DFT results

F-doped Σ13 (431)[-111] symmetric tilt grain boundary in fcc Cu (1 solute atom per 0.98 nm²) was studied in r2SCAN (remark: only its sign was checked against measurements), where its solute-induced change in the work of separation per solute atom in the Rice-Wang model, lowest-energy site on either fracture surface (negative = embrittling) equals -1.41 eV and its change in work of separation per unit area (solute at its most stable site on either fracture surface) equals -0.23 J m-2.
Within PBEsol, Zn at the Σ5 symmetric tilt grain boundary on the (310) plane with [001] tilt axis in fcc Ir (1 solute atom per 0.94 nm²) (remark: only its sign in r2SCAN was checked against measurements) is found to have an effect of solute on work of separation, per solute atom, Rice-Wang (positive = cohesion-enhancing, negative = embrittling), without solute rearrangement to other surface sites of -0.36 eV.
Within RPBE, Sb at the Σ13 (510)[001] symmetric tilt grain boundary in bcc Mo (one solute atom per 0.76 nm²) (remark: only its sign in r2SCAN was checked against measurements) is found to have a solute-induced change in the work of separation per solute atom in the Rice-Wang model, lowest-energy site on either fracture surface (negative = embrittling) of -2.23 eV.
Within PBEsol, Mo_Cu at the (112)[1-10] symmetric tilt grain boundary in θ-CuAl<sub>2</sub> (1 solute atom per 0.83 nm²) (remark: not checked against measurements; the fracture surfaces are metastable) is found to have a solute-induced change in the work of separation per solute atom in the Rice-Wang model, lowest-energy site on either fracture surface (negative = embrittling) of 0.10 eV.
Within PBEsol, Zr_Ti at the (113) twin boundary in C54 TiSi<sub>2</sub> (boundary solute density of one atom per 0.72 nm², a, b and c assigned from shortest to longest axis) (remark: not checked against measurements; the fracture surfaces are metastable) is found to have a solute-induced change in the work of separation per solute atom in the Rice-Wang model, lowest-energy site on either fracture surface (negative = embrittling) of -0.31 eV.
Within RPBE, Zn at the Mo(110)/β-Si<sub>3</sub>N<sub>4</sub>(0001) coincidence interface (area per solute 1.05 nm², supercell with 15:2 surface cells, rotation angle 19.5°, in-plane strains in Si<sub>3</sub>N<sub>4</sub> of 3.6% and 1.5%) (remark: the same calculation in r2SCAN missed its lab check; an idealized interface, with no sites tried inside the Si3N4; the fracture surfaces are metastable) is found to have a change in Griffith work of interfacial separation per solute atom (Rice-Wang, negative if embrittling), solute on the molybdenum fracture surface of -0.37 eV.
Within PBEsol, Zn_Cu at the θ-CuAl<sub>2</sub>(001)/TiN(001) CSL interface with Al termination of the θ-CuAl<sub>2</sub> (area per solute 0.72 nm², supercell with 1:4 surface cells, rotation angle 0°, in-plane strains in TiN of 0.3% and 0.3%) (remark: the same calculation in r2SCAN missed its lab check; an idealized interface, with no sites tried inside the TiN) is found to have a change in Griffith work of interfacial separation per solute atom (Rice-Wang, negative if embrittling), solute on the CuAl<sub>2</sub> fracture surface of -0.19 eV.
Co impurity at the coincidence interface of (111)-oriented Ir and (0001)-oriented Ti (A = 1.02 nm² per solute, coincidence lattice of 16:13 surface meshes, azimuthal rotation 13.9°, Ti strained by 2.7% and 2.7%) was studied in r2SCAN (remark: this method missed its lab check; an idealized interface, with no sites tried inside the Ti; the interface's composition is only metastable; a lower structure may exist; the conductor would break within itself first), where its change in Griffith work of interfacial separation per solute atom (Rice-Wang, negative if embrittling), solute on the iridium fracture surface equals -0.17 eV and its Δ(2γ_int), solute on the Ir fracture surface equals -0.03 J m-2.
C at the coherent Cu(111)–2 ML h-BN interface (area per solute 0.66 nm², supercell with 1:1 surface cells, rotation angle 0°, in-plane strains in BN of 0.7% and 0.7%) was studied in rev-vdW-DF2 (remark: the same calculation in r2SCAN missed its lab check; an idealized interface, with no sites tried inside the BN; includes a transfer of charge that parted faces wouldn't have), where its change in Griffith work of interfacial separation per solute atom (Rice-Wang, negative if embrittling), solute on the BN fracture surface equals 4.22 eV.
Within RPBE, interfacial Ge in the Cu(111)/Ti-TiN(111) coincidence interface (Ti-terminated TiN) (area per solute 0.66 nm², supercell with 4:3 surface cells, rotation angle 30°, in-plane strains in TiN of -2.4% and -2.4%) (remark: the same calculation in r2SCAN missed its lab check; an idealized interface, with no sites tried inside the TiN; the conductor would break within itself first) is found to have a change in Griffith work of interfacial separation per solute atom (Rice-Wang, negative if embrittling), solute on the copper fracture surface of -0.12 eV.
cobalt at the coincidence-lattice interface of rhodium (111) with the nitrogen-terminated (0001) face of WC-type TaN (area per solute 1.00 nm², supercell with 16:13 surface cells, rotation angle 13.9°, in-plane strains in TaN of 1.5% and 1.5%) was studied in PBEsol (remark: the same calculation in r2SCAN missed its lab check; an idealized interface, with no sites tried inside the TaN; the fracture surfaces are metastable), where its change in Griffith work of interfacial separation per solute atom (Rice-Wang, negative if embrittling), solute on the rhodium fracture surface equals 0.19 eV.
W at the Rh(111)/bcc Ta(110) coincidence interface (A = 0.75 nm² per solute, coincidence lattice of 6:5 surface meshes, azimuthal rotation 19.5°, Ta strained by -0.4% and -2.4%) was studied in RPBE (remark: the same calculation in r2SCAN missed its lab check; an idealized interface, with no sites tried inside the Ta; the conductor would break within itself first), where its change in Griffith work of interfacial separation per solute atom (Rice-Wang, negative if embrittling), solute on the tantalum fracture surface equals 2.69 eV.